According to HSE06 on r2SCAN geometries, a Ga atom (neighbours O at 1.83, 1.86, 1.87 and 1.90 Å; nearest metal Zn at 3.16 Å; 2.92 Å from the defect) at interstitial H (charge +1; as a hydroxyl; nearest metals Ga at 2.4 Å, In at 2.6 Å, Zn at 2.7 Å, Zn at 2.7 Å and Ga at 2.9 Å) in a-InGaZnO<sub>4</sub> obtained at a quenching rate of 3 K ps⁻¹ (remark: such values missed their lab check; a learned potential made the glass) has a gallium-71 quadrupolar coupling C_Q of 12.4 MHz and a quadrupole asymmetry parameter η of 0.09.